Calculated properties

Within PET-OMAD-S (machine-learned potential), HfZr in P-6m2, #187 (under biaxial strain of -1.5% in the (0001) plane) (remark: without LO-TO splitting) is found to have a highest zone-center phonon frequency of 138 cm-1. Within Stillinger-Weber (force field), Cd2Zn2S3Se in P3m1 (+1.5% biaxial strain in the (0001) plane, other dimensions held) (remark: without LO-TO splitting) is found to have a highest zone-center phonon frequency of 431 cm-1.